At the PBEsol on r2SCAN geometries level, the mean line of the regular Zr atoms 3 to 5.5 Å from the metal in the monoclinic ZrO2(010) in a stack of (010)-oriented monoclinic ZrO₂ between two (001)-oriented TiN electrodes with O added at an areal density of 5.5 nm⁻² (remark: one small model of the interface) shows a standard deviation of the site-resolved initial-state Zr 3d XPS shifts of 0.26 eV.